## monoclinic cobalt monogermanide(100), 17.1 Å film
MS2 results
electronic density of states near the Fermi level (within about 0.2 eV): 0.543 states/eV per atom

## Cu3Ti-type Cu₃Sn(100), 4.2 Å film
LDA results
electronic density of states near the Fermi level (within about 0.2 eV): 0.498 states/eV per atom

## cupric oxide(101) (No. 131), 10.1 Å film
vdW-DF2 results
electronic density of states near the Fermi level (within about 0.2 eV): 0.582 states/eV per atom

## MoCo, slab model of the (101) surface, about 8 Å thick ({111} on the underlying cubic axes), with Rh for the outermost Co
GGA-PBEsol results
electronic density of states near the Fermi level (within about 0.2 eV): 1.095 states/eV per atom

## ZrCrRu₂ (No. 123)
RPBE results
electronic density of states near the Fermi level (within about 0.2 eV): 1.045 states/eV per atom
average band velocity magnitude at EF: 2.496 10⁵ m/s
spin polarisation near the Fermi level: 72.31 %
maximum atom-resolved spin moment: 2.498 Bohr magnetons

## LaRu₂P₂(101) (No. 139), 7.6 Å film
PW91 results
electronic density of states near the Fermi level (within about 0.2 eV): 0.782 states/eV per atom

## ScAuGe (P63mc), (11-20) surface, 6.5 Å film
r2SCAN+SOC results
electronic density of states near the Fermi level (within about 0.2 eV): 0.631 states/eV per atom

## MgAl₂(100) (No. 63), 4.2 Å film
r²SCAN results
remark: doubtful
electronic density of states near the Fermi level (within about 0.2 eV): 0.384 states/eV per atom

## Li₂Pt(112̄0) (No. 191), 8.3 Å film
r²SCAN results
electronic density of states near the Fermi level (within about 0.2 eV): 0.232 states/eV per atom

## PtPdSi (I-4m2)
r²SCAN results
electronic density of states near the Fermi level (within about 0.2 eV): 0.404 states/eV per atom
average band velocity magnitude at EF: 7.236 10⁵ m/s

## GaAlNAs (No. 156)
GGA-PBEsol results
electronic density of states near the Fermi level (within about 0.2 eV): 0.104 states/eV per atom

## IrPd2 (Cmmm), (010) surface, 5.8 Å film
GGA-PBE results
electronic density of states near the Fermi level (within about 0.2 eV): 1.870 states/eV per atom